Computed values

crystal  case  method  remark  mean internuclear distance r of the bonds taking part in the stretch [Å]
α-cristobalite SiO2(101) slab bearing 4.9 single silanols (≡Si-OH) per square nanometer of surface  band of the Si-O stretch of O bonded to Hf and Si (mixed with the Hf-O stretch of O bonded to Hf and Si; one mode per cell) at the reacting site after the step O-H* + HfI4 → O-HfI3* + HI, cell area 1.6 nm²  rev-vdW-DF2  the product may have lower forms  1.633